Computed values

crystal  system  method  ¹H Fermi contact coupling [MHz]  axial component b of the ¹H hyperfine tensor (with A∥ = a + 2b) [MHz]  spin density integrated over the atom's Voronoi cell [electrons]
h-BN  H_i-Mg_B pair, at the measured lattice, charge +1, spin 1/2, about C1 symmetry, nucleus: H with 1 N at 1.02 Å and 1 Mg at 2.12 Å, part of the defect, 2.28 Å from the atom with the most spin  DD-PBE0 on HSE06 geometries  2.45  4.59  0.009